1. Ca$_2$SrSe$_3$ (P-3m1), $\mathrm{Sr_{i}}$ defect: r2SCAN+rVV10 with HSE06 band edges (remark: further charges may be stable) (2+/1+) level relative to the valence band maximum 2.78 eV, (2+/1+) level's depth below the conduction band minimum 0.19 eV, (1+/0) level relative to the valence band maximum 2.92 eV, (1+/0) level's depth below the conduction band minimum 0.05 eV
2. alpha-zinc metaphosphate, $\mathrm{In_{Zn}}$ defect: HSE06 (remark: further charges may be stable) (1+/1-) level relative to the valence band maximum 5.85 eV, (1+/1-) level's depth below the conduction band minimum 1.23 eV
3. ZnBeSi$_2$P$_4$ (I-4), $\mathrm{Va_{Si}}$ defect, 2b site (0, 0, 0.5): HSE06 (remark: further charges may be stable) (2+/1+) level relative to the valence band maximum 0.44 eV, (2+/1+) level's depth below the conduction band minimum 1.53 eV, (1+/0) level relative to the valence band maximum 0.59 eV, (1+/0) level's depth below the conduction band minimum 1.38 eV
4. Ag2ZnSiSe4 (I-4), Al on Zn's site: DD-RSH-CAM (1+/0) level relative to the valence band maximum 2.44 eV, (1+/0) level's depth below the conduction band minimum 0.02 eV
5. KSnPS4 (P21/c), S vacancy, site 4e at 0.13 0.08 0.93: HSE06 (remark: further charges may be stable) (2+/0) level relative to the valence band maximum 0.63 eV, (2+/0) level's depth below the conduction band minimum 1.93 eV
6. tungstenite (tungsten disulfide) (P6$_3$/mmc), $\mathrm{W_{i}}$ defect: DD-RSH-CAM (0/1-) level relative to the valence band maximum 1.25 eV, (0/1-) level's depth below the conduction band minimum 0.37 eV, (1-/2-) level relative to the valence band maximum 1.61 eV, (1-/2-) level's depth below the conduction band minimum 0.01 eV
7. monoclinic ZrO2 (P21/c), Nb on Zr's site next to a vacancy of Zr: r²SCAN (remark: the host may rearrange around Nb_Zr–v_Zr(+1); the host may rearrange around Nb_Zr–v_Zr(0)) (1+/0) level relative to the valence band maximum 0.81 eV
8. 4H-silicon carbide, $\mathrm{S_{C}}$–$\mathrm{Va_{Si}}$ center: r²SCAN (remark: S_C–v_Si can rearrange into a lower defect) (1+/0) level relative to the valence band maximum 0.92 eV, (0/1-) level relative to the valence band maximum 1.49 eV, (1-/2-) level relative to the valence band maximum 1.91 eV
9. rutile GeO2 (P42/mnm), interstitial H next to interstitial H: HSE06 (remark: at or just beyond a band edge in HSE06) (2+/0) level relative to the valence band maximum 4.03 eV, (2+/0) level's depth below the conduction band minimum -0.29 eV
10. Sc$_2$Se$_2$S (C2/m), $\mathrm{N_{Se}}$ defect: r2SCAN with HSE06 band edges (0/1-) level relative to the valence band maximum 0.01 eV, (0/1-) level's depth below the conduction band minimum 1.52 eV
11. Al$_2$Cu$_2$TeSe$_3$ (C2), $\mathrm{Cu_{Al}}$ defect: HSE06 (1-/2-) level relative to the valence band maximum 1.00 eV, (1-/2-) level's depth below the conduction band minimum 1.09 eV
12. NdKS$_2$ (R-3m), $\mathrm{S_{i}}$ defect: r2SCAN+rVV10 with HSE06 band edges (remark: further charges may be stable; 4f levels left out) (2+/0) level relative to the valence band maximum 0.55 eV, (2+/0) level's depth below the conduction band minimum 2.57 eV, (0/2-) level relative to the valence band maximum 2.84 eV, (0/2-) level's depth below the conduction band minimum 0.29 eV
13. rubidium tetrabromoaurate (P2$_1$/c), $\mathrm{H_{i}}$ defect: HSE06 (remark: further charges may be stable) (1+/0) level relative to the valence band maximum 1.52 eV, (1+/0) level's depth below the conduction band minimum 0.92 eV, (0/1-) level relative to the valence band maximum 2.39 eV, (0/1-) level's depth below the conduction band minimum 0.04 eV
14. α-alumina, $\mathrm{C_{Al}}$–$\mathrm{Va_{O}}$ center: PBE0 (remark: C_Al–v_O(-1) can rearrange into a lower defect; C_Al–v_O can rearrange into a lower defect) (1+/1-) level relative to the valence band maximum 4.96 eV
15. BaPd2S4 (P21/m), S vacancy, site 2e at 0.8 0.25 0.51: HSE06 (1+/0) level relative to the valence band maximum 0.41 eV, (1+/0) level's depth below the conduction band minimum 1.37 eV
16. Cd$_2$Na$_3$AsO$_6$ (C2/m), $\mathrm{Va_{As}}$ defect: HSE06 (2-/4-) level relative to the valence band maximum 2.46 eV, (2-/4-) level's depth below the conduction band minimum 0.51 eV, (4-/5-) level relative to the valence band maximum 2.96 eV, (4-/5-) level's depth below the conduction band minimum 0.00 eV
17. BaHfP$_2$O$_8$ (C2/m), $\mathrm{K_{Ba}}$ defect: DD-RSH-CAM (remark: further charges may be stable) (0/1-) level relative to the valence band maximum 2.48 eV, (0/1-) level's depth below the conduction band minimum 6.86 eV
18. AlInAg$_2$Te$_4$ (I-4), $\mathrm{H_{i}}$ defect: r2SCAN+rVV10 with HSE06 band edges (1+/1-) level relative to the valence band maximum 0.77 eV, (1+/1-) level's depth below the conduction band minimum 0.75 eV
19. MgCd2ZnO4 (Imma), Al on Zn's site: HSE06 (remark: further charges may be stable) (1+/0) level relative to the valence band maximum 1.92 eV, (1+/0) level's depth below the conduction band minimum 0.00 eV
20. ordered Hf$_{0.5}$Zr$_{0.5}$O$_2$ (P-4m2), $\mathrm{Hf_{i}}$ defect: HSE06 (remark: further charges may be stable) (4+/2+) level relative to the valence band maximum 3.68 eV, (4+/2+) level's depth below the conduction band minimum 2.27 eV, (2+/0) level relative to the valence band maximum 4.63 eV, (2+/0) level's depth below the conduction band minimum 1.33 eV
21. strontium orthogermanate (Fddd), $\mathrm{Cl_{O}}$ defect: r2SCAN with HSE06 band edges (1+/1-) level relative to the valence band maximum 4.03 eV, (1+/1-) level's depth below the conduction band minimum 1.20 eV
22. B6As (R-3m), B vacancy, site 18h at 0.1 0.9 0.38: r2SCAN with HSE06 band edges (remark: further charges may be stable) (2+/1+) level relative to the valence band maximum 0.22 eV, (2+/1+) level's depth below the conduction band minimum 3.18 eV, (1+/0) level relative to the valence band maximum 1.33 eV, (1+/0) level's depth below the conduction band minimum 2.07 eV, (0/1-) level relative to the valence band maximum 2.05 eV, (0/1-) level's depth below the conduction band minimum 1.35 eV
23. zinc thioaluminate (Fd-3m), $\mathrm{Eu_{Zn}}$ defect: r2SCAN with HSE06 band edges (1+/0) level relative to the valence band maximum 1.21 eV, (1+/0) level's depth below the conduction band minimum 2.22 eV
24. K3AlAs2 (P-1), As vacancy, site 2i at 0.13 0.91 0.54: DD-RSH-CAM (remark: further charges may be stable) (3+/2+) level relative to the valence band maximum 0.50 eV, (3+/2+) level's depth below the conduction band minimum 1.10 eV, (2+/1+) level relative to the valence band maximum 0.90 eV, (2+/1+) level's depth below the conduction band minimum 0.71 eV, (1+/0) level relative to the valence band maximum 1.58 eV, (1+/0) level's depth below the conduction band minimum 0.03 eV